amorphous InGaZnO4 (cooled at 3 K/ps), O atom (bonded to 1 In and 2 Ga; 1.77 Å from the defect) at interstitial H (charge +1; as a hydroxyl; nearest metals Zn at 2.3 Å, Ga at 2.4 Å, In at 2.5 Å, In at 2.8 Å and Zn at 3.0 Å) / HSE06 on r2SCAN geometries (remark: such values missed their lab check; a learned potential made the glass; includes a lasting rearrangement of the glass) / C_Q(¹⁷O): 5.01 MHz
an isolated pair of neutral Ga and Re atoms, lowest electronic state found / scalar-relativistic r2SCAN / energy gap between the two lowest electronic configurations found at 2.2 Å: 0.21 eV